the reaction MoOF4* → MoOF3* + F* on Mo(110) precovered with 14.3 Zn per nm² (1.12 nm² cell) was studied in rev-vdW-DF2 (remark: this method missed its lab check on clean surfaces' barriers; DFT didn't follow the whole path; it binds differently on the clean surface), where its transition-state destabilisation relative to the clean surface, both energies referenced to the gas (positive = less stable) equals 2.91 eV.
A Ga atom (bonded to 4 O at 1.82 to 1.89 Å) in amorphous In-Ga oxide (In:Ga = 3:1) (defect-free, quenched sample 8) was studied in DFT (r2SCAN) (remark: such values missed their lab check; a learned potential made the glass), where its quadrupole interaction constant C_Q of the ⁷¹Ga nucleus equals -21.0 MHz and its quadrupole asymmetry parameter η equals 0.71.
Within PBEsol on HSE06 geometries, Zn on C's site in C (Fd-3m) (charge -1, spin 1/2, about C3v symmetry, nucleus: C with 3 C at 1.49 to 1.51 Å and 1 Zn at 1.78 Å, 2.93 Å from the atom with the most spin, mean of 3 alike) (remark: a mean over unlike nuclei or directions) is found to have an isotropic ¹³C hyperfine coupling constant of 2.88 MHz, a dipolar part of the ¹³C hyperfine interaction, (A∥ − A_iso)/2 of 6.24 MHz and an atomic spin population (Voronoi partitioning) of 0.049 electrons.
Within r2SCAN+rVV10, the short-circuited TiN(111)/Pca2_1-Hf0.5Zr0.5O2(001)/TiN(111) heterostructure with each electrode terminated by its N plane (4 cation planes thick, ordered alloy, rock-salt TiN strained to fit the film, abrupt single-domain model, polarization counted from cubic fluorite, polarity named as it started, at the interface that the polarization points away from) (remark: not checked against measurements; the film didn't stay uniform, so its phase and any polarization are only the starting ones; an electrode reconstructed; the film reconstructed here) is found to have an interfacial separation (outermost film cations to first electrode plane) of 3.70 Å, an interface-plane rumpling on the electrode side of 0.28 Å, a Bader charge per unit area of the electrode half nearer the interface of 3.03 e/nm², a mean Bader charge on the outermost oxygen atoms of the film of -1.27 e and a maximum O–cation rumpling at the film's termination (positive for O outward) of 1.41 Å.
the reaction Ir(C2H4)2(acac)* → Ir(C2H4)(acac)* + C2H4* on Ir(211) precovered with 7.7 O per nm² (1.82 nm² cell, acac: acetylacetonate) was studied in RPBE//rev-vdW-DF2 (remark: DFT didn't follow the whole path; the reactant is unbound in this method, so this means little), where its activation barrier relative to the adsorbed reactant equals 1.13 eV.
C (Si site) at the Si-term. CoSi2(111)/Si-term. 3C-SiC(111) coincidence interface (solute substitution for Si at a distance of 0.8 Å from the interface plane, one solute per 1.10 nm², 9:13 surface-cell coincidence, 13.9° rotation, strain on SiC 1.5% and 1.5%) was studied in DFT (r2SCAN) (remark: not checked against measurements; an idealized interface, with no sites tried inside the SiC), where its segregation energy from substitutional solution in the CoSi2 bulk (negative when the solute is bound) equals -1.72 eV.
An O atom (bonded to 2 Ga and 1 Zn; 2.99 Å from the defect) at interstitial H (charge -1; as a hydroxyl; nearest metals Zn at 2.5 Å, Zn at 2.5 Å, Zn at 3.3 Å, Zn at 3.4 Å and Zn at 3.6 Å) in a-GaZnO (Ga:Zn = 1:5) was studied in DFT (r2SCAN) (remark: not checked against measurements; a learned potential made the glass; it may ionize in a larger cell; metals trap two of the electrons, and in HSE06 such forms are almost never as stable as charge +1; without the cell's charged background, about 0.2 eV higher per unit of positive charge; with the core hole its sign may differ), where its O 1s XPS binding energy shift (initial-state approximation) referenced to the mean of all O sites in the defect-free film equals 0.12 eV and its ΔEB(O 1s, initial state) with respect to the same site in the defect-free cell equals 0.10 eV.
the reaction NiCp(NO)* → Ni(NO)* + (Cp)* on Si-terminated NiSi2(111) precovered with 5.2 I per nm² (periodic surface cell of 1.15 square nanometres) was studied in harmonic transition-state theory on optB88-vdW//rev-vdW-DF2 (remark: the same calculation in rev-vdW-DF2 missed its lab check on clean surfaces' barriers; an adsorbed state may be short-lived; may be too fast, as any rise to the separated fragments isn't counted), where its 200 °C forward rate constant, log10(k/s⁻¹) equals 5.0, its 300 °C forward rate constant, log10(k/s⁻¹) equals 6.4 and its 400 °C forward rate constant, log10(k/s⁻¹) equals 7.5.
Within DFT (r2SCAN), migration of the phosphorus interstitial in molybdenum mononitride (#62) (in its equilibrium configuration P kicks out a host N atom and occupies its site) (remark: not checked against measurements; the small cell strains the interstitial, raising its energy; the small cell strains the saddle, raising its energy; a lower path may have been missed; reaching this path from the most stable site may cost more) is found to have a diffusion barrier in the (100) plane without zero-point correction of 3.30 eV and an Em in the (100) plane (incl. ZPE) of 3.28 eV.
Within RPBE//r2SCAN+rVV10, the reaction Sc* + PEt3(g) → Sc(PEt3)* at a top Sc atom (originally bonded to 5 F) on ScF3(100) at its fivefold site (1.62 nm² cell) (remark: not checked against measurements; includes a rearrangement of the surface) is found to have a ΔE of ligand uptake of -0.42 eV.
Within RPBE on r2SCAN geometries, gallium diffusion via vacancies in dimolybdenum carbide (#60) (on the Mo site, paired with a V_Mo, axes a < c < b) (remark: not checked against measurements) is found to have a solute–vacancy binding energy (positive = attractive) of 0.50 eV.
Within r2SCAN+rVV10, a neutral Sn atom on Al's site in clean AlN(11-20) surface (computational cell spanning 1.07 nm^2) (remark: its k-points omit Γ, so the gap may be too wide; the reference has a trapped carrier, so it depends on that one's depth) is found to have a highest occupied level of the slab with Sn in the top atomic layer, relative to vacuum of -5.22 eV, a slab LUMO energy with Sn in the top atomic layer, vacuum-referenced of -3.95 eV, an energy of the highest occupied slab level, Sn in the second atomic layer, vacuum-referenced of -3.45 eV and a vacuum-aligned LUMO of the slab with tin in the second atomic layer of -2.65 eV.
Within r2SCAN+rVV10, a surface F atom (bonded to Hf, and to Ta of the adsorbate; 2.0 Å below the adsorbate-free surface's top heavy atom) beside intact adsorbed TaCl5 on amorphous HfO2 with 6.7 F per nm² (coverage 0.84 per nm²) (remark: one small patch, and a learned potential made the glass; the surface is metastable, as it has a lower form) is found to have a bond length d(F-Hf) of 2.21 Å and a surface–adsorbate F–Ta bond length of 2.04 Å.
Within DD-r2SCAN + one-dimensional multiphonon theory with HSE06 coupling, Zr_{Si}–O_{i} in quartz (silica) (#154) (overall spin moment 0 μB when the defect charge is 0, 1 μB when it is -1) (remark: a lower electronic state was found; such values missed their lab check badly, and real capture can be far faster) is found to have a direct non-radiative multiphonon capture cross-section for electrons at 300 K, defect initially in charge state 0 of 9.5e-16 cm².
Within rev-vdW-DF2, a bilayer of GaSe-type Ga2SeTe (Se-Ga-Ga-Te from the bottom) on GaSe-type Ga2SeTe (Te-Ga-Ga-Se from the bottom) sliding from AbbA BccB to AbbA CaaC stacking (sites lettered from the bottom, anions in capitals) (remark: not checked against measurements; sensitive to the choice of valence shells) is found to have an interlayer binding energy Eb of 15.37 meV/Å², an interlayer sliding barrier of 18.39 meV per unit cell, a sliding barrier per area ΔE/A of 1.364 meV/Å² and a maximum shear stress along the interlayer sliding path of 305 MPa.
Within PBEsol on HSE06 geometries, Al_{Y}–Zr_{Y} in bixbyite yttrium oxide (charge 0, spin 1/2, on the Y site with 6 O at a mean 2.28 Å and the Y site with 6 O at a mean 2.28 Å, about C1 symmetry, nucleus: Y with 6 O at 2.26 to 2.34 Å, 3.85 Å from the atom with the most spin) is found to have an atomic spin population (Voronoi partitioning) of 0.086 electrons.
Within ωB97M-V//ωB97X-D3(BJ), the reactant complex of the gas-phase ligand exchange Ir(hfac)(CO)2 + BH3 → IrH(CO)2 + BH2OC(CF3)(CHC(CF3)(O)) (singlet; hfac: hexafluoroacetylacetonate) (remark: not checked against measurements) is found to have a relative enthalpy ΔH at 298 K (isolated reactants taken as zero) of -46.5 kJ/mol.
Within DFT-PBEsol, Zr diffusion along the coincidence interface of Cu(111) with Si-terminated 3C-SiC(111) (13:9 coincidence cell, rotation angle 13.9°, SiC strained by -1.4% and -1.4%) (remark: the same calculation in r2SCAN missed its lab check; an idealized interface; may depend on the cell's width) is found to have an energy of the Zr_Cu–V_Cu pair relative to the most stable Zr state there of 0.72 eV.
Within r2SCAN-D4/SMD//B3LYP-D4, the aqueous cleavage of the Si-O bond of Si(OH)3-OH by water (1 further explicit water, in pure water, associative path) (remark: this method missed its lab check) is found to have a Δ‡G at 25 °C (greatest increase from the reactants or any preceding local minimum) of 93.2 kJ/mol and a per-bond log10 TST rate (rate in s⁻¹) in water alone at T = 25 °C of -3.5.
Within r2SCAN+rVV10, the etch step (*Ge)GeF3 + H2O(g) → *GeH + GeF3(OH)(g) (H2O breaking the last Ge-Ge back bond; once the site has reacted with 2 HF) on Ge(110), with one H on each top Ge atom (1.36 nm² cell) (remark: may include the relief of strain in an etched pit; other bonds change too) is found to have an interatomic distance between the newly bonded Ge and H atoms in the product of 1.54 Å.
Within r2SCAN on HSE06 geometries, Ga_{Mg}–N_{O} in B1 magnesium oxide (charge -1, spin 1/2, about C4v symmetry, nucleus: O with 5 Mg at 1.97 to 2.08 Å, 2.49 Å from the atom with the most spin) (remark: this charge is never the stable one; in a test radical the isotropic part was over 25% off the all-electron value) is found to have an isotropic hyperfine parameter a for ¹⁷O of -156 MHz and an anisotropic part b of the ¹⁷O hyperfine interaction (A∥ = a_iso + 2b) of -14.2 MHz.
gaseous FeCpCl (name: chloro(cyclopentadienyl)iron) was studied in binary-encounter-Bethe (BEB) theory on G0W0 levels//ωB97X-D3(BJ) (remark: not checked against measurements), where its Maxwellian electron-impact ionization rate coefficient at Te = 2 eV equals 5.7e-16 m³/s, its Maxwellian electron-impact ionization rate coefficient at Te = 3 eV equals 4.2e-15 m³/s, its Maxwellian electron-impact ionization rate coefficient at Te = 5 eV equals 2.6e-14 m³/s and its Maxwellian electron-impact ionization rate coefficient at Te = 10 eV equals 1.3e-13 m³/s.
Ti solute atom at the Σ9 (221) symmetric tilt grain boundary about the [1-10] axis in body-centred cubic W (solute concentration at the boundary of 1 atom/0.90 nm²) was studied in RPBE (remark: only its sign in r2SCAN was checked against measurements), where its solute-induced change in the work of separation per solute atom in the Rice-Wang model, lowest-energy site on either fracture surface (negative = embrittling) equals -0.50 eV.
Within B3LYP-D4/C-PCM, the aqueous cleavage of the Si-N bond of Si(CH3)(OH)2-NHSiH3 (a cluster model of SiCN) by HF with HCl (3 further explicit waters, etchant at 1 mol/L, its parts already together, associative path) (remark: this method missed its lab check; ωB97M-V's Si-N barriers are far below those from measured etch rates) is found to have a rise in G at 25 °C evaluated between the same two points as the ωB97M-V barrier of 39.6 kJ/mol.
GaN(10-10) terminated by one NH2 per top Ga and one H per top N, loaded with 4.1 HF/nm² (in-plane supercell area: 0.99 nm2) was studied in r2SCAN+rVV10 (remark: from a provisional projection), where its bond-averaged F-Ga ICOHP for added F atoms with Ga coordination number 1 equals -5.91 eV and its mean ICOBI per F–Ga bond, added F with 1 Ga neighbors equals 0.52.
Within CCSD(T)//ωB97X-D3(BJ), the gas-phase abstraction pathway from SiH(CH3)3 + Cl to SiH(CH2)(CH3)2 + HCl is found to have a ΔHr(T = 298 K) of -5.3 kJ/mol.
N_{P}–O_{P} in ZB indium phosphide (charge 0, spin 1/2, about Cs symmetry, nucleus: P with 4 In at 2.55 to 2.63 Å, 2.63 Å from the atom with the most spin, mean of 2 alike) was studied in PBEsol on HSE06 geometries (remark: the isotropic part lacks core polarization; in a test radical the isotropic part was over 25% off the all-electron value), where its isotropic ³¹P hyperfine coupling constant equals 135 MHz and its b(³¹P) (A∥ = a + 2b) equals 18.6 MHz.
Within DFT (r2SCAN), a Ga atom (bonded to 5 O; 3.74 Å from the defect) at interstitial H (charge -1; as H on metal; nearest metals Ga at 1.7 Å, In at 1.8 Å, Ga at 2.3 Å, In at 2.8 Å and Ga at 3.6 Å) in a-InGaO (In:Ga = 1:5) (remark: such values missed their lab check; a learned potential made the glass; usually not the lowest form at this charge) is found to have a quadrupole interaction constant C_Q of the ⁷¹Ga nucleus of 19.6 MHz and a quadrupole asymmetry parameter η of 0.82.
Within HSE06+D3(BJ)//r2SCAN+rVV10, a supported Co_4 cluster on NH2- and NH-covered β-Si3N4(10-10) (4.5 and 4.5 per nm², respectively) (adsorption only, no surface reaction) (remark: the same calculation in r2SCAN+rVV10 missed its lab check; may include a change of the surface itself; an atom lies within the surface; the flat form isn't level) is found to have a ΔE(upright or heaped − flat-lying) of -0.12 eV.
the third transition state in the aqueous cleavage of the Si-C bond of SiF3-CH=CH2 (a cluster model of a low-k film, as made or after a plasma) by F⁻ (3 further explicit waters, etchant at 1 mol/L, associative path; at this point: Si-C breaks and H transfer) was studied in B3LYP-D4/C-PCM, where its Si–C distance to the leaving group equals 2.135 Å and its magnitude of the unstable-mode frequency equals 1364 cm^-1.
Within optB88-vdW//rev-vdW-DF2, the elementary step H2* + O* ⟶ OH* + H* on O-precovered Ru(10-15) at 8.9 O per nm² (periodic surface cell of 1.35 square nanometres) (remark: the same calculation in rev-vdW-DF2 missed its lab check on clean surfaces' barriers; the layer rearranges into a higher form than its reference, and a lower one may exist; the search may have missed a lower arrangement of the layer) is found to have an activation barrier with respect to the separately adsorbed reactants of 0.54 eV.
Within hybrid DFT (HSE06), oxygen interstitial close to the amorphous Al2O3/amorphous SiO2 interface (in SiO2 (amorphous), d = 0.7 Å from interface 2, bonded neighbours 1 Al + 1 Si and 1 Al + 1 Si in charge states +1 and -2, respectively) (remark: one site in one model; the defect moves or rebonds away from this site; this method missed its lab check) is found to have a +1/0 CTL referenced to the VBM of amorphous Al2O3 of 0.30 eV, a conduction band minimum of amorphous Al2O3 minus the (+1/0) charge transition level of 5.13 eV, a +1/0 CTL referenced to the VBM of amorphous SiO2 of 0.79 eV and a conduction band minimum of amorphous SiO2 minus the (+1/0) charge transition level of 6.68 eV.